Calculated properties

LAK on r²SCAN geometries predicts that an H on metal at an O vacancy holding two H (charge 0) in amorphous Ga2O3 (remark: such values missed their lab check, which had only other elements; a learned potential made the glass) has an unsigned quadrupolar coupling C_Q of the ²H nucleus, average of 16 sites of 0.081 MHz, a smallest ²H NMR quadrupolar coupling magnitude C_Q in a set of 16 sites of 0.052 MHz, a ²H quadrupole coupling e²qQ/h (C_Q), largest magnitude among 16 sites of 0.109 MHz, a spread (1 s.d.) in the absolute value of the nuclear quadrupole coupling constant C_Q of ²H among 16 sites of 0.015 MHz, a magnitude of the ²H quadrupole coupling constant C_Q (e²qQ/h), mean of 5 sites bonded to 1 Ga of 0.081 MHz and a magnitude of the ²H quadrupole coupling constant C_Q (e²qQ/h), mean of 10 sites bonded to 2 Ga of 0.082 MHz. r²SCAN predicts that the V_Si–C complex in NiSi in Pnma (carbon with 5 Ni in its first coordination shell) has a C Bader charge of -0.71 e and a C Bader volume of 9.7 Å^3. HSE predicts that a Si vacancy with added H near the interface of Si4O5N2 on Si(001) (1.0 Å into the Si from interface 1) (remark: one site in one model; the passivant doesn't stay bonded at the defect; the defect moves or rebonds away from this site; not checked against measurements) has a passivation reaction energy referenced to molecular H2 (E_F at Si mid-gap, negative = exothermic) of -1.12 eV. HSE06 on r²SCAN geometries predicts that an O atom (bonded to 1 In and 2 Ga; 2.75 Å from the defect) at an O vacancy holding one H (charge -1; as H on metal; the missing O was bonded to 1 In, 1 Ga and 1 Zn; nearest metals Ga at 1.7 Å, In at 2.0 Å, Zn at 2.2 Å, Ga at 3.2 Å and Ga at 3.7 Å) in amorphous In-Ga-Zn oxide (In:Ga:Zn = 1:4:1) (remark: such values missed their lab check; a learned potential made the glass; metals trap two of the electrons, and in HSE06 such forms are almost never as stable as charge +1) has a C_Q(¹⁷O) of 6.21 MHz. r²SCAN gives boron replacing oxygen in bixbyite La2O3 a nearest-neighbour B–O distance, charge state +5 of 1.38 Å, a Δr(B) from the lattice site, q = +5 of 3.02 Å, a nearest-neighbour B–O distance, charge state +4 of 1.39 Å, a Δr(B) from the lattice site, q = +4 of 3.13 Å, a nearest-neighbour B–O distance, charge state +3 of 1.38 Å and a Δr(B) from the lattice site, q = +3 of 2.44 Å. HSE06 on r²SCAN geometries predicts that a Zn atom (bonded to 4 O and 1 H; to 4 O without the defect; 1.84 Å from the defect) at an O vacancy with one H 3.4 Å away (charge -1; as H on metal; the missing O was bonded to 2 Ga and 2 Zn; the metals nearest to the vacant site are Zn at 1.3 Å, Zn at 1.6 Å, Ga at 2.3 Å, In at 2.8 Å and Ga at 3.2 Å) in amorphous InGaZnO4 (cooled at 3 K/ps) (remark: such values missed their lab check; a learned potential made the glass; it may ionize in a larger cell; metals trap two of the electrons, and in HSE06 such forms are almost never as stable as charge +1) has a C_Q (e²qQ/h) of ⁶⁷Zn of -10.5 MHz. r²SCAN+rVV10 gives a shorted capacitor of polar (Pca21) Hf0.5Zr0.5O2 (001) between W(110) electrodes (8 cation planes thick, ordered alloy, bcc W strained to fit the film, abrupt single-domain model, polarization counted from cubic fluorite, with Pt in place of the metal of the electrode's first plane at its top interface, polarized toward the top interface, at the interface that the polarization points toward) (remark: not checked against measurements; an electrode reconstructed; the film reconstructed here) a d_int (last cation plane of the film to first plane of the electrode) of 2.57 Å, an electrode rumpling (first atomic layer) of 0.14 Å, a net Bader charge on the half of the electrode adjacent to the interface of -2.69 e/nm², an avg. Bader charge, outermost film O of -1.25 e and a maximum height of the film's O atoms above its outermost cation plane of 0.40 Å. r²SCAN with a full core hole gives an O atom (neighbours Ga at 1.84 Å (which has 4 O), Zn at 2.01 Å (4 O), Zn at 2.07 Å (4 O), In at 2.21 Å (6 O)) in amorphous In-Ga-Zn-O (In:Ga:Zn = 2:1:2) (defect-free quenched configuration #6, spectral broadening 1 eV, measured ZnO peak used as the energy calibration standard) (remark: such values missed their lab check; a learned potential made the glass) a rising-edge energy at 0.25 Mb in the O K-edge absorption spectrum of 532.88 eV, an O K-edge XAS centroid (528–548 eV) of 538.52 eV, an E_peak (O K-edge XAS, peak 1 of 2) of 535.0 eV and a position of the 2nd of 2 oxygen K-edge absorption peaks of 537.9 eV. ωB97M-V/SMD//B3LYP-D4 predicts that the aqueous cleavage of the Ge-O bond of GeH(SiH3)2-OH (a cluster model of SiGe) by OH⁻ (explicit solvation by 3 further H2O, 1 mol dm⁻³ etchant, by an associative mechanism) (remark: this method missed its lab check) has a gas-phase electronic energy component of the Gibbs free energy of activation at 25 °C of -77.6 kJ/mol, a continuum solvation component of the Gibbs free energy barrier at 25 °C of 54.3 kJ/mol, a ΔZPE‡ at 25 °C of 3.4 kJ/mol, a thermal correction to ΔH‡ at 25 °C (ZPE not included) of -2.4 kJ/mol and an entropy term (-TΔS) of the free energy barrier at 25 °C of 59.2 kJ/mol. ωB97M-V//ωB97X-D3(BJ) gives the reactant complex of the gas-phase reaction CoCp(CO) + Si(OH)3(Si(OH)3) → Co(Si(OH)3)2Cp(CO) (triplet; second reactant: a molecular model of an oxygen vacancy, which is an Si-Si bond; surface modeled: silica) (remark: not checked against measurements) a H_rel (298 K, separated reactants as zero) of -49.5 kJ/mol. DD-r²SCAN predicts that a pair made of potassium in an interstitial position and carbon replacing oxygen in α-quartz SiO2 in P3_221 (μ_tot(q = 0) = 1 μB, μ_tot(q = -1) = 0 μB) (remark: such values missed their lab check) has a photon energy of vertical emission on electron capture at charge 0, if radiative of 3.27 eV, a Franck-Condon photoionization energy for electron release from charge -1 of 5.76 eV, a vertical transition energy for radiative hole capture, initial charge state -1 of 4.83 eV and a vertical optical transition energy for hole ionization at q = 0 of 7.31 eV. GGA-PBEsol gives Ru/Ru(1 ML)/Pt(111) with the overlayer pseudomorphic, single adatom (remark: not checked against measurements; the added element's arrangement is assumed) an E_d (hopping, easiest direction) of 0.640 eV. rev-vdW-DF2 gives SiH2Cl2* → SiHCl2* + H* on a RuSi(110) slab (CsCl type, Ru/Si-terminated) with a preadsorbed O coverage of 12.3 nm⁻² (A = 0.97 nm²) (remark: this method missed its lab check on clean surfaces' barriers; the surface itself rearranges; it may split as it lands; the layer has a lower arrangement that the search missed; the search may have missed a lower arrangement of the layer; may include a further rebuilding of the surface; no saddle, and the path may rise further) a barrier along the proposed path, relative to the adsorbed reactant of 0.47 eV. ωB97M-V/SMD//B3LYP-D4 with no outer waters gives the aqueous [Ba(C2H4O7P2)(H2O)4]²⁻ ion (distorted capped trigonal prismatic, singlet, ligand bound by 3 phosphoryl O, protonated at alcohol O; ligand, in any protonation state: 1-hydroxyethane-1,1-diphosphonate) a HOMO energy level (E_HOMO) of -8.934 eV, an E(LUMO) (may correspond to a diffuse state) of 0.403 eV, an implicit solvation energy of -1171.8 kJ/mol and a dipole moment relative to the centre of mass of 38.21 D. ωB97X-D3(BJ) gives the gas-phase reaction SiCl3NH2 + NH3 → SiCl2(NH2)2 + HCl a distance between the Si and Cl atoms of the reacting bond in the first reactant of 2.04 Å, a MBO(Si–Cl) for the reacting bond in the first reactant of 1.20, a net charge on the Si atom in reactant 1 by Hirshfeld partitioning of 0.38 e, a R_H–N (reacting bond in reactant 2) of 1.01 Å and a MBO(H–N) for the reacting bond in the second reactant of 1.00. G0W0@ωB97X-D3(BJ)//ωB97X-D3(BJ) predicts that gaseous Ru(OMe)2 (name: dimethoxoruthenium) (remark: not checked against measurements) has a BE of occupied level 19 (levels counted from the highest, degeneracies grouped) of 15.7 eV, a BE of occupied level 20 (levels counted from the highest, degeneracies grouped) of 16.2 eV, a BE of occupied level 21 (levels counted from the highest, degeneracies grouped) of 21.8 eV, a BE of occupied level 22 (levels counted from the highest, degeneracies grouped) of 29.6 eV and a BE of occupied level 23 (levels counted from the highest, degeneracies grouped) of 30.2 eV.